Compound  Space group  Case  Theory  Remark  Calculated widest gap near the Fermi level [eV]  Calculated gap between filled and empty levels [eV]  Net spin moment of the cell [μB]  Largest spin moment on one atom [μB]
AlNbO4  C2/c  neutral Nb-on-Al antisite, 24-atom cell  HSE12s  doubtful: a hybrid seldom loses a moment, so this one has probably kept a false state from its start  3.139  0.764  0.000  0.709